interstitial Na in amorphous La₂Si₂O₇, E_F halfway between the valence and conduction band edges / r2SCAN+rVV10 on r2SCAN geometries (remark: not checked against measurements; a learned potential made the glass) / ground-state charge state: 1 e
TiN (100), bare, reaction Ru(chd)(CO)3 → Ru(chd)(CO)2* + CO* (Ru(chd)(CO)3 = tricarbonyl(1,3-cyclohexadiene)ruthenium) at a full inhibitor layer of butylphosphonic acid (bound by BuPO3H2 → PC4H10O3* + ½ H2; 5.6 per nm²), less one molecule per cell,, 1.78 nm² surface unit cell, gas-phase pressure of 10 Pa / transition-state theory on optB88-vdW//r2SCAN+rVV10 (remark: not checked against measurements; from a constrained structure, not a true saddle; the final products' energy is unknown; with estimated vibrations) / common logarithm of the net per-site reaction rate in s⁻¹ at 150 °C, competition from other reactions ignored: -48.7 / common logarithm of the net per-site reaction rate in s⁻¹ at 250 °C, competition from other reactions ignored: -39.9 / common logarithm of the net per-site reaction rate in s⁻¹ at 350 °C, competition from other reactions ignored: -33.9
the reaction CHCC* → CH* + C2* on Al-terminated θ-CuAl2(001) / harmonic transition-state theory on r2SCAN+rVV10//rev-vdW-DF2 (remark: the same calculation in rev-vdW-DF2 missed its lab check on barriers; the surface itself rearranges) / log10 k_f(200 °C) in s⁻¹: 0.2 / log10 k_f(300 °C) in s⁻¹: 2.4 / log10 k_f(400 °C) in s⁻¹: 4.0
Ti_n cluster (n = 3) on a 4H-SiC(0001) slab with all top Si atoms singly H-terminated, lowest-energy structure found, surface reactions included / DFT-PBEsol (remark: the same calculation in r2SCAN+rVV10 missed its lab check; it reacts with the surface, and a lower structure may well be missing) / cluster binding energy per atom vs. separated adatoms on the surface (positive = bound): 2.33 eV / energy per atom relative to the bulk metal: 1.04 eV / per-atom atomization energy of the supported cluster, to free atoms and the bare surface: 4.78 eV
the gas-phase dissociation CBr2I⁺ → CBr2 + I⁺ / ωB97M-V//ωB97X-D3(BJ) (remark: not checked against measurements) / dissociation energy (T = 0 K): 4.28 eV
unsupported 5-cation-layer HfO₂ (100) slab cleaved from the cubic Fm-3m phase, unpassivated, symmetry enforced / r2SCAN on r2SCAN+rVV10 geometries (remark: not checked against measurements) / E_rel of the parent crystal (reference: bulk monoclinic P21/c): 233.2 meV per cation
Si₀.₅Ge₀.₅(100)-(2×1), with one H on each dimer atom, etch step (*Ge)2(*SiH)Ge(OH) + H2O(g) + H2O(g) → (*Ge)2Ge(OH)2 + *SiH2 + H2O(g) (H2O breaking the Ge-Si dimer bond, with a second H2O as the proton's relay), A = 1.22 nm² per surface cell / r2SCAN+rVV10 (remark: one random arrangement of the alloy) / zero-point contribution to E_coads of both molecules before reaction: 0.20 eV / zero-point vibrational energy correction to the overall reaction energy, separated reactants to separated products: 0.00 eV
amorphous In-Ga-Zn-O (In:Ga:Zn = 3:2:1), Zn atom (bonded to 4 O at 1.89 to 2.05 Å) (the lower in coupling of 2 such), quenched, defect-free, sample ID 2 / DFT-r2SCAN (remark: such values missed their lab check; a learned potential made the glass) / ⁶⁷Zn NQCC (C_Q): -26.9 MHz / quadrupole asymmetry parameter η: 0.83
a free-standing (101) film of 5 cation layers cut from tetragonal (P42/nmc) Hf0.5Zr0.5O2, indexed on a 3.6 × 3.6 × 5.2 Å cell, Hf and Zr in alternate planes, with 3 HCl taken up on each face per 45 Å² cell / one-shot HSE06 on r2SCAN+rVV10 orbitals and geometries (remark: not checked against measurements) / E_rel of the parent crystal (reference: bulk monoclinic P21/c): 125.9 meV per cation
the aqueous cleavage of the Si-H bond of Si(SiH3)F2-H (a cluster model of silicon) by OH⁻, 3 further explicit waters, etchant at 1 mol/L, associative path / ωB97M-V/SMD//B3LYP-D4 (remark: this method missed its lab check) / largest free energy barrier at 25 °C measured from the reactants or any preceding minimum: 77.8 kJ/mol / common logarithm of the transition-state theory (TST) rate per bond per second in 1 molar etchant at 25 °C: -0.8
clean Cu(100), surface Cu atom (bonded to 8 Cu, and to Si of the adsorbate; level with the adsorbate-free surface's top heavy atom) beside reacted SiH4 (split into SiH2 (on Cu) and 2 × H (on Cu)), 0.99 nm⁻² coverage / r2SCAN ΔSCF on r2SCAN+rVV10 geometries (remark: its lab check passed, but had no case like this; other products may be lower) / binding energy E_b of the copper 2p3/2 level with respect to the Fermi energy after calibration to one experimental line: 932.74 eV / Cu 2p3/2 binding energy shift relative to the substrate peak: -0.06 eV / initial-state contribution to the substrate-referenced copper 2p3/2 binding-energy shift: -0.19 eV / final-state (screening) contribution to the Cu 2p3/2 binding energy shift from the substrate line: 0.13 eV
gaseous CF3COOH, name: trifluoroacetic acid / r2SCAN-D4//ωB97X-D3(BJ) / adiabatic IE: 11.03 eV
fcc Rh Σ9 (221)[1-10] symmetrical tilt grain boundary containing Si, on Rh sites, solute coverage 1.15 atoms/nm² / PBEsol + Landauer transport (remark: the same calculation in r2SCAN missed its lab check on pure metals' clean boundaries; may not be converged) / impurity-induced excess boundary resistance (resistance × area): 0.034 fΩ m² / AR: 0.441 fΩ m² / R̄: 49.8 % / Landauer conductance divided by cross-sectional area: 1.128 ×10¹⁵ S/m²
amorphous In-Ga-Zn oxide (In:Ga:Zn = 1:2:1), hydroxyl's O at interstitial H (charge -1; with two electrons trapped on metals) / HSE06 ΔSCF on r2SCAN geometries (remark: a learned potential made the glass; without the cell's charged background, about 0.2 eV higher per unit of positive charge; some sites may ionize in a larger cell; most sites include a lasting rearrangement of the glass; most sites are probably less stable than at charge +1) / O 1s core-level shift (CLS) averaged over 16 sites and referenced to the mean O binding energy in the defect-free film: 0.97 eV / shift in O 1s core-electron binding energy (ΔCEBE) from the O average of the film without defects, minimum of 16 sites: -0.14 eV / maximum ΔE_B(O 1s) over 16 sites, referenced to the mean for O in the defect-free film: 1.96 eV / ΔE_B(O 1s) averaged over the 3 sites with a first coordination shell of 1 Ga and 1 Zn, measured from the mean O value in the film without defects: 0.90 eV / ΔE_B(O 1s) averaged over the 5 sites with a first coordination shell of 1 In and 1 Ga, measured from the mean O value in the film without defects: 0.74 eV
Ru at the coincidence interface of Cu(111) with Ru(0001), most stable site, one solute atom per 0.72 nm², matched at 13:12 surface cells, rotated by 16.1°, Ru strained by -2.7% and -2.7% / DFT-r2SCAN (remark: an idealized interface, with no sites tried inside the Ru) / shortest Ru-Cu distance from the solute: 2.48 Å / shortest Ru–Ru interatomic distance involving the solute: 2.51 Å / q_Bader of the Ru solute: -0.16 e / m_Hirshfeld of the Ru solute: 0.00 Bohr magnetons / Voronoi cell volume of the Ru solute: 12.5 Å3
gas-phase reaction Fe(MeCp)2 → Fe(MeCp) + MeCp / a collision-limit estimate on CCSD(T)//PBE0-D3(BJ) (remark: not checked against measurements; a ground state's spin is unsure; a large T1 diagnostic) / log10(k∞,max/s⁻¹) at 200 °C: -31.6 / log10(k∞,max/s⁻¹) at 300 °C: -22.1 / log10(k∞,max/s⁻¹) at 400 °C: -15.5
amorphous In-Ga-Zn-O (In:Ga:Zn = 1:3:2), O vacancy holding one H (charge 0; as H on metal; the missing O was bonded to 1 Ga and 3 Zn; nearest metals Zn at 1.4 Å, Ga at 1.8 Å, Ga at 3.2 Å, Zn at 3.4 Å and Ga at 3.6 Å) / DFT-HSE06 (remark: not checked against measurements; a learned potential made the glass) / energy relative to the average of the states with one more and one fewer electron (positive means this form is never stable): 1.78 eV
gas-phase reaction BiH2(NiPr2) → BiH2(NHiPr) + propene / r2SCAN-D4//PBE0-D3(BJ) (remark: not checked against measurements) / single-step enthalpy barrier at 298 K: 232.1 kJ/mol
AlN (wurtzite), Nd content 8.33% of cation sites, fully relaxed, single Al₄₄Nd₄N₄₈ SQS, single domain / DFT-PBEsol (remark: not checked against measurements) / second-order elastic constant C11: 322 GPa / second-order elastic constant C12: 133 GPa / second-order elastic constant C13: 111 GPa / second-order elastic constant C33: 311 GPa / second-order elastic constant C44: 93 GPa
Σ29 (520)[001] symmetric tilt grain boundary in fluorite NiSi2 / LAK + Landauer transport (remark: the same calculation in r2SCAN missed its lab check on pure metals' clean boundaries; a lower structure may exist) / AR: 4.55 fΩ m² / R̄: 69.9 % / Landauer conductance divided by cross-sectional area: 0.1537 ×10¹⁵ S/m²
gas-phase reaction TiCp2(OiPr)2 → TiCp2(OH)(OiPr) + propene / ωB97M(2)//PBE0-D3(BJ) (remark: not checked against measurements) / single-step enthalpy barrier at 298 K: 253.9 kJ/mol
an adlayer of atomic P on Ni/Si-terminated NiSi(111), 1.16 nm² cell / r2SCAN+rVV10//rev-vdW-DF2 (remark: not checked against measurements) / mean energy of formation per adsorbate from PH₃(g) and H₂(g) at 13.8 per nm²: -0.43 eV / mean energy of formation per adsorbate from PH₃(g) and H₂(g) at 15.5 per nm²: -0.22 eV
titanium disilicide in Fddd, #70, P_Si at the (001) stacking fault, fault vector 1/4[110], cell axes ordered b < a < c / DFT-r2SCAN (remark: not checked against measurements) / E_seg at the site nearest the fault plane, negative for binding: -0.059 eV
HfCl₂(OH) → HfCl₂ + OH (gas phase) / ωB97M-V//ωB97X-D3(BJ) (remark: not checked against measurements) / bond dissociation energy at 0 K: 5.54 eV
thermal ALD of Mo on Mo(110) using MoI₄ and HCOOH, doses: 10 Pa for 2 s then 100 Pa for 10 s, with 5 s purges / a mean-field microkinetic model on RPBE//rev-vdW-DF2 (worse than guessing on published processes) (remark: this model missed its lab check; saturation is unsure, as dense layers rebuild the surface; unlimited, CVD-like growth from an endless supply of gas) / net Mo gain per ALD cycle at a substrate temperature of 200 °C: 0.67 atoms/nm² / net Mo gain per ALD cycle at a substrate temperature of 300 °C: 66 atoms/nm² / net Mo gain per ALD cycle at a substrate temperature of 400 °C: 1600 atoms/nm²
RuAl in Pm-3m, Cu migration by the vacancy mechanism, on Al's site, paired with a vacancy of Al / RPBE on r2SCAN geometries (remark: not checked against measurements; a structure wasn't relaxed in its final electronic state; the vacancy wasn't relaxed in its final electronic state) / impurity–vacancy binding energy (positive if attractive): 0.19 eV
tungsten diiodide in Cmce, #64 / rev-vdW-DF2 / mean atomic volume: 35.8 Å^3/atom
As in place of one Ir atom in the top plane of the Ir(111) surface, As relaxes off the site / r2SCAN+rVV10 on rescaled rev-vdW-DF2 geometries (remark: the same calculation in rev-vdW-DF2 missed its lab check on pure metals) / E_subst for As replacing Ir, with μ(As) = E(AsH₃, gas) − (3/2)E(H₂, gas) and μ(Ir) = E(solid Ir) per atom: -0.89 eV / segregation energy relative to the equivalent site 4.4 Å below the surface (negative if this site is favored): -1.91 eV
alpha-quartz silica in P3₂21, #154, carbon–hydrogen complex (C_{Si}–Hᵢ), most stable geometry for each charge state / DFT-HSE06 (remark: not checked against measurements) / relaxation volume for q = -1, E_F at the VBM: -2.8 Å3 / relaxation volume at charge -1, Fermi level at the bottom of the conduction band: -19.6 Å3 / sensitivity of the defect formation energy to biaxial tensile strain in the (001) plane, charge state -1, electron chemical potential at the VBM: 19 meV/% / rate of change of the formation energy with uniaxial-stress tensile strain along [100], q = -1, Fermi energy at the valence band edge, lowest value over orientations: -20 meV/% / formation energy change per unit tensile strain under [100] uniaxial stress, highest value over orientations, q = -1, E_F at the valence band maximum: 46 meV/%
zirconium trialuminide in Pm-3m, #221, vacant aluminum site (Va_{Al}) / RPBE + dilute-defect thermodynamics (remark: the same calculation in r2SCAN missed its lab check on diffusion in compounds) / apparent defect formation energy at 300 °C, stoichiometric composition: 0.54 eV / apparent defect formation energy at 300 °C, 0.2 at.% excess Al: 0.74 eV / apparent defect formation energy at 300 °C, 0.2 at.% excess Zr: 0.35 eV
H₃O⁺-promoted hydrolysis of the Si–N bond of the Si3N4 model cluster Si(NH₂)₃-NHSiH₃ in water, explicit solvation by 3 further H2O, 1 mol dm⁻³ etchant, by an associative mechanism / LC-ωPBE-D3(BJ)/SMD//B3LYP-D4 (remark: this method missed its lab check) / Gibbs energy change ΔG for forming the prereaction complex from the separated reactants at 25 °C: -26.4 kJ/mol / activation free energy from the separated reactants to the first transition state (Si–O bond formation) at 25 °C: -4.1 kJ/mol / Gibbs free energy at 25 °C of adduct intermediate Int1 referenced to the infinitely separated reactants: -24.5 kJ/mol / TS2 free energy vs. free reactants (3 H transfers, 25 °C): -5.2 kJ/mol / Gibbs energy ΔG of the 2nd intermediate (addition complex) relative to the infinitely separated reactants at 25 °C: -77.4 kJ/mol / free-energy change at 25 °C on going from the isolated reactants to the third transition state (formation of the Si-O bond): -22.8 kJ/mol
Si(100)-(2×1), with one H on each dimer atom, etch step (*Si)2(*SiH)SiH + H2O(g) + NH3(g) → (*Si)2(*SiH)Si(OH) + H2(g) + NH3(g) (H2O replacing H, with NH3 as the proton's relay), 1.18 nm² cell / r2SCAN+rVV10 (remark: the saddle may be that of another motion) / ZPE correction to E_a (from the adsorbed state): 0.03 eV / change in zero-point energy from the separated reactants to the transition state: 0.18 eV